DFT results

At the r2SCAN+rVV10 level, a shorted capacitor of tetragonal (P4mm) PbTiO3 (001) between RuO2-ended SrRuO3(001) electrodes (17 cation planes thick, ending in PbO, cubic perovskite SrRuO3 strained to fit the film, abrupt single-domain model, with Ba in place of all the outermost cations at its top interface, polarized away from the top interface, at the interface that the polarization points toward) (remark: not checked against measurements) shows a number of contacts per unit area between film Pb and electrode Sr atoms of 6.6 per nm², a closest Pb(film)···Sr(electrode) contact of 3.89 Å and an average Pb(film)–Sr(electrode) contact distance of 3.89 Å.